Simulation summary

At the r2SCAN+rVV10 level, a shorted capacitor of polar (Pca21) Hf0.5Zr0.5O2 (001) between Ti-ended TiN(111) electrodes (8 cation planes thick, ordered alloy, rock-salt TiN strained to fit the film, abrupt single-domain model, polarization counted from cubic fluorite, with 1/2 N added for each outermost cation at its top interface, polarized away from the top interface) (remark: not checked against measurements; the film became distorted at an interface) shows an out-of-plane electric field in the film (negative when opposite to the polarization) of -4.7 MV/cm.
According to transition-state theory on HSE06-D3(BJ)//r2SCAN+rVV10, the reaction H2O → OH* + H* (dissociative adsorption) on bare Si(100), with buckled dimers (p(2×2)) (1.18 nm² cell) (remark: r2SCAN+rVV10 missed its lab check on barriers; the path was followed in a higher electronic state) has a log10 surface reaction rate constant (s⁻¹, from the adsorbed state, 100 °C) of 8.6, a log10 surface reaction rate constant (s⁻¹, from the adsorbed state, 200 °C) of 9.4, a log10 surface reaction rate constant (s⁻¹, from the adsorbed state, 300 °C) of 9.9 and a log10 surface reaction rate constant (s⁻¹, from the adsorbed state, 400 °C) of 10.2.
According to r2SCAN meta-GGA, Te-substituted InGaZnO4 (R3m, 11.1% of the Ga sublattice, 1.4×10²¹ cm⁻³) (host crystal with unmixed Ga and Zn layers at its undoped r2SCAN lattice constants, regularly spaced neutral dopants on sites with mirror symmetry only, without spin-orbit effects) (remark: not checked against measurements; another form is close in energy, and other methods may prefer it; one dopant per cell can't show mixed charge states) has a number of free carriers per dopant atom in the host bands of 0.00.
According to DFT (PBEsol), the band of the Ge-O stretch of O bonded to Ge and Mo (one mode per cell) at the reacting site after the step MoO2Cl* → MoO2* + Cl* (earlier: MoO2Cl2 dissociates at its bond to Cl) on bare p(2x2) Ge(100) slab with buckled Ge–Ge dimers (computational cell 1.3 nm² in area) (remark: the product may have lower forms) has a harmonic frequency of 469 cm⁻¹.
According to r2SCAN with HSE06 band edges, Ti on Mg's site in MgAl2O4 spinel (Fd-3m) (with the pure elements as reservoirs) (remark: not checked against measurements) has a formation energy ΔEf with the Fermi level at the center of the bandgap of 0.25 eV and a most stable charge state with the Fermi level at midgap of 2 e.
At the rev-vdW-DF2 level, NiCl2* + Si* → NiCl* + SiCl* on Ni(111) (remark: this method puts whole depositions too far uphill) shows an energy of reaction with all species adsorbed separately of 0.13 eV.
According to rev-vdW-DF2, a MoS2 6-layer with stacking sequence AbA/BcB/AbA/CaC/AbA/BcB (site letters run upward through the stack, cations lowercase and anions uppercase) (remark: not checked against measurements) has a ΔV (electrostatic potential averaged over atomic sites, layer 2 − layer 1, counted from the bottom) of -51.4 mV, a ΔV (electrostatic potential averaged over atomic sites, layer 3 − layer 2, counted from the bottom) of 61.8 mV, a ΔV (electrostatic potential averaged over atomic sites, layer 4 − layer 3, counted from the bottom) of 62.3 mV, a ΔV (electrostatic potential averaged over atomic sites, layer 5 − layer 4, counted from the bottom) of -62.4 mV and a ΔV (electrostatic potential averaged over atomic sites, layer 6 − layer 5, counted from the bottom) of -71.7 mV.
According to HSE06 on r2SCAN geometries, InN (P63mc) with O on 6.25% of the N sites (2.0×10²¹ cm⁻³) (periodic array of neutral dopants, at the undoped r2SCAN lattice, no spin-orbit coupling) (remark: this method missed its lab check) has a calculated energy gap change due to doping, between the band edges of host character of -0.310 eV.
According to HSE06 hybrid DFT, a nitrogen dopant on an oxygen site complexed with a tantalum dopant on a hafnium site in ordered Hf0.5Zr0.5O2 (Pc) (polar orthorhombic phase, Hf and Zr in alternate (001) planes, charge -1, spin 1/2, on the O site with 2 Hf and 2 Zr at a mean 2.19 Å, about C1 symmetry, nucleus: Zr with 6 O at 2.07 to 2.28 Å and 1 N at 2.09 Å, 3.42 Å from the atom with the most spin) (remark: hardly checked against measurements for such a metal; the isotropic part is numerically unsure by about 3 MHz; the isotropic part lacks core polarization) has a smallest-magnitude principal value of the ⁹¹Zr hyperfine tensor of -6.67 MHz, an intermediate-magnitude principal value of the ⁹¹Zr hyperfine tensor of -8.16 MHz and a largest-magnitude principal value of the ⁹¹Zr hyperfine tensor of -8.81 MHz.
According to r2SCAN+rVV10, an O atom (in C6O5W; bonded to C; 5.2 Å above the adsorbate-free surface's top heavy atom) of reacted W(CO)6 (split into C6O5W (on Ga and N) and O (on Ga)) on bare GaN(10-10) (coverage 1.01 per nm²) (remark: other products may be lower) has an O-C bond distance of 1.14 Å.
According to HSE06 hybrid DFT, a carbon dopant on a boron site complexed with a carbon dopant on a boron site in BN (F-43m) (charge -1, spin 1/2, about C1 symmetry, nucleus: B with 4 N at 1.55 to 1.61 Å, 2.65 Å from the atom with the most spin) (remark: this charge is never the stable one; in a test radical the isotropic part was over 25% off the all-electron value) has a ¹¹B Fermi contact term A_iso of 17.9 MHz and an axial part b of the boron-11 hyperfine tensor (where A∥ = a + 2b) of 1.94 MHz.
At the r2SCAN meta-GGA level, an additional molybdenum atom in the amorphous La2Si2O7 matrix (defect charge +5, energetically preferred site of each cell, arithmetic mean over cells) (remark: this method missed its lab check; a learned potential made the glass) shows a shortest Mo–X distance (X = any atom) of 1.71 Å.
At the transition-state theory with Eckart tunneling on r2SCAN-D4//ωB97X-D3(BJ) level, the gas-phase proton-transfer reaction ZrF4 + HBr → ZrBrF3 + HF (remark: the same calculation in ωB97M-V missed its lab check on rates) shows a log10(k∞/cm³ molecule⁻¹ s⁻¹) at 100 °C of -13.7, a log10(k∞/cm³ molecule⁻¹ s⁻¹) at 200 °C of -13.4, a log10(k∞/cm³ molecule⁻¹ s⁻¹) at 300 °C of -13.3 and a log10(k∞/cm³ molecule⁻¹ s⁻¹) at 400 °C of -13.1.
According to optB88-vdW//rev-vdW-DF2, AlCl3 adsorbed on Al/Rh-terminated RhAl(110) precovered with 15.8 Al per nm² (1.01 nm² cell) (remark: the same calculation in rev-vdW-DF2 missed its lab check on clean surfaces; the surface itself rearranges) has a chemisorption or physisorption energy (negative if bound) of -2.11 eV.
According to HSE06 hybrid DFT, a near-interfacial As vacancy in the Al2O3/InAs(001) heterostructure (In-terminated substrate) (InAs side of interface 1 (upper cation-terminated (001) face, against Al2O3), 5.1 Å deep, coordinated by 4 In) (remark: one site in one model; one charge is only metastable; this method missed its lab check) has a thermodynamic transition level ε(+1/-1) relative to the valence band maximum of amorphous Al2O3 of 3.01 eV, an E_CBM(a-Al2O3) − ε(+1/-1) of 2.43 eV, a trap energy ET − EV for the 0/-1 transition, with respect to the InAs valence band of 0.55 eV, a (0/-1) charge transition level below the CBM of InAs of -0.31 eV, a thermodynamic transition level ε(0/-1) relative to the valence band maximum of amorphous Al2O3 of 2.91 eV and an E_CBM(a-Al2O3) − ε(0/-1) of 2.53 eV.
At the TASK level, oxygen vacancy near the interface of (0001)-oriented GaN with Al2SiO5 (3.3 Angstrom into the amorphous Al2SiO5 layer from interface 1, the Ga-face (0001) GaN/Al2SiO5 interface, site bonded to 2 Al, 1 Si) (remark: one site in one model; shallow levels aren't counted; includes a wider rearrangement of the stack; a lower structure may be missing) shows a stable charge state at the VBM of GaN of 2 e and a lowest-energy charge state with the Fermi level at the GaN CBM of 0.00 e.
At the collision theory for hard spheres 5 Å across level, the vapor-phase conversion of Mo(C6H6)(CO)2 into MoH(C6H6)I(CO)2 via HI oxidative addition (remark: not checked against measurements; no saddle was found, and the real rate may be far lower; may be far slower at low pressure) shows a base-10 logarithm of an upper limit to the limiting high-pressure rate constant k∞ in cm³ molecule⁻¹ s⁻¹ at 100 °C of -9.6, a base-10 logarithm of an upper limit to the limiting high-pressure rate constant k∞ in cm³ molecule⁻¹ s⁻¹ at 200 °C of -9.6, a base-10 logarithm of an upper limit to the limiting high-pressure rate constant k∞ in cm³ molecule⁻¹ s⁻¹ at 300 °C of -9.5 and a base-10 logarithm of an upper limit to the limiting high-pressure rate constant k∞ in cm³ molecule⁻¹ s⁻¹ at 400 °C of -9.5.
According to HSE06 ΔSCF on r2SCAN geometries, a germanium dopant on an yttrium site complexed with a vacancy on the oxygen sublattice in cubic Y2O3 (Ia-3) (charge -1, on the Y site with 6 O at 2.25 to 2.33 Å, atom: O with 1 Ge at 1.91 Å and 3 Y at 2.32 to 2.36 Å, 1.9 Å from the defect) (remark: such values missed their lab check) has a change in oxygen 1s binding energy from its perfect-crystal value of 0.18 eV.
At the HSE06 on r2SCAN+rVV10 geometries level, w-AlN with 6.25% Hf and 2.08% compensating vacancies on the cation sublattice ((0001) film, -1% biaxial strain, Al44Hf3N48 SQS cell, homogeneous polarization switching via the h-BN-like structure) (remark: not checked against measurements) shows a transition-state energy for polarization switching, relative to the initial polar state of 421.0 meV per formula unit.
According to ωB97M-V/SMD//B3LYP-D4, the intermediate in the aqueous cleavage of the Si-N bond of Si(CH3)3-NHSiH3 (a cluster model of SiCN) by F⁻ with NH4⁺ (3 further explicit waters, etchant at 1 mol/L, its parts already together, associative path; at this point: adduct) has a Wiberg bond index of the Si–N bond to the leaving group of 0.37, an IAO charge on the central Si atom of 1.50 e, a partial charge on the leaving nitrogen from intrinsic atomic orbital analysis of -0.95 e and a Wiberg bond order (WBO) of the new silicon–fluorine bond of 0.35.
At the DFT (PBEsol) level, Sn on Pt's site at the 1/2⟨110⟩ 60° dislocation in Pt (Fm-3m) (Burgers vector 1/2⟨110⟩, line along ⟨110⟩, glide plane (111), one defect per 8.3 Å of line) shows a nearest-neighbor distance of Sn in the bulk of 2.77 Å and a q_Löwdin(Sn), bulk of -0.20 e.
According to LAK on r2SCAN geometries, an O atom (bonded to 3 In; 3.92 Å from the defect) at interstitial H (charge +1; as a hydroxyl; nearest metals In at 2.6 Å, In at 2.6 Å, In at 2.9 Å, In at 3.4 Å and In at 3.5 Å) in amorphous In-Zn oxide (In:Zn = 2:1) (remark: such values missed their lab check; a learned potential made the glass) has a ¹⁷O C_Q of 4.03 MHz.
According to HSE06 ΔSCF on r2SCAN geometries, a platinum dopant on a magnesium site in MgO (Fm-3m) (charge -2, atom: Mg with 4 O at 1.98 to 2.17 Å and 1 Pt at 2.34 Å, 2.3 Å from the defect) (remark: such values missed their lab check, which had only other elements; the frozen core may make Mg's shifts 10 to 20% too large) has a change in magnesium 2p binding energy from its perfect-crystal value of -1.26 eV.
According to LC-ωPBE-D3(BJ)/SMD//B3LYP-D4, the H3PO4-mediated scission of the Sb-O bond in Sb(OH)2-OSb(OH)2, a cluster model of native oxide on an III-V compound of Sb, in water (3 additional explicit waters, etchant concentration 1 mol/L, associative mechanism, alternative to the lowest-energy path located) (remark: this method missed its lab check; rough, as a constrained structure stands in for a saddle) has an effective activation Gibbs energy at 25 °C (maximum rise above the lowest preceding minimum, reactants included) of 29.0 kJ mol⁻¹.
According to r2SCAN + T-matrix and Boltzmann transport, an interstitial carbon atom in beta-Si3N4 (defects of charge -2 at 1×10²⁰ cm⁻³, no scattering by free electrons or holes, mean over crystal directions) (remark: this method missed its lab check on dopants that give free carriers; the defect's scattering is probably a little low; this method makes the pure crystal's conductivity far too high) has a κph at T = 200 K of 111 W/m·K, a κph at T = 400 K of 65.8 W/m·K and a κph at T = 600 K of 48.3 W/m·K.
At the G0W0@ωB97X-D3(BJ)//ωB97X-D3(BJ) level, gaseous NBr (name: nitrogen monobromide) (remark: not checked against measurements) shows a binding energy of occupied level 7, counted from the highest, with levels of like energy grouped of 22.8 eV, a binding energy of occupied level 8, counted from the highest, with levels of like energy grouped of 27.5 eV and a binding energy of occupied level 9, counted from the highest, with levels of like energy grouped of 28.9 eV.
At the optB88-vdW//rev-vdW-DF2 level, SiH2I* on NiSi2(111) (Si-terminated) with 15.6 Ni per nm² pre-adsorbed (slab area 1.15 × 10⁻¹⁴ cm² per cell) (remark: the same calculation in rev-vdW-DF2 missed its lab check on clean surfaces) shows an E_form (ref. SiH4(g), HI(g), H2(g)) of -2.66 eV and a change in adsorbate binding energy from the clean surface (positive = weakened, negative = strengthened) of -1.03 eV.
At the r2SCAN meta-GGA level, a phosphorus dopant on a silicon site complexed with a sulfur dopant on a carbon site in 4H-SiC (4H polytype, charge +1, Cs symmetry, local vibrational mode: the highest of 3, mostly of atoms other than the defect's P, in a phonon gap) (remark: its lab check passed, but had no case like this) shows a change in harmonic vibrational frequency when carbon-13 replaces one carbon-12 atom 1.80 Å from the defect's phosphorus of -19.2 cm⁻¹.
According to optB88-vdW//rev-vdW-DF2, the decomposition of AlCl3* to AlCl2* + Cl* over aluminum-terminated Al3Ti(110) with preadsorbed fluorine (15.0 atoms/nm²) (slab area 1.4 × 10⁻¹⁴ cm² per cell) (remark: the same calculation in rev-vdW-DF2 missed its lab check on clean surfaces' barriers; the saddle has no imaginary mode on a rigid slab; the surface itself rearranges; counts from the reactant's rearranged layer; may include a further rebuilding of the surface; any barrier to entering the layer is left out) has an Ea,app (from the gas-phase reactant) of -0.74 eV.
At the RPBE on r2SCAN geometries level, calcium diffusion by exchange with a vacancy in TiSi (Pnma) (on the Si site, paired with a V_Si, axes b < c < a) (remark: not checked against measurements; the host rearranges differently round the pair and the lone vacancy; in the lowest pair an atom of Ti has filled the Si vacancy and left its own site empty) shows an impurity–vacancy binding energy (positive if attractive) of 1.68 eV.
At the DD-r2SCAN level, a molybdenum dopant on an indium site complexed with a vacancy on the indium sublattice in bixbyite In2O3 (In sites with 6 O ligands, mean bond length 2.19 Å, and 6 O ligands, mean bond length 2.19 Å, net spin moment 0 μB when the charge is +2 and 1 μB when it is +1, metastable geometry at charge +1) (remark: one charge is never the lowest (negative U); the host also self-traps holes; such values missed their lab check) shows an emission linewidth at 0 K for hole capture by the +1 charge state of 0.45 eV.
At the LAK level, interstitial B in amorphous HfO2 and amorphous SiO2 layers between TiN(001) electrodes, with O in excess by 1.7 per nm² (1.5 Å from the electrode's outer plane at interface 1 (with the amorphous HfO2), 8.6×10¹³ per cm²) (remark: one site in one model) shows a change in the electrode's Bader electron count caused by the defect of 1.74 and a Q_Bader(B) of 2.36 e.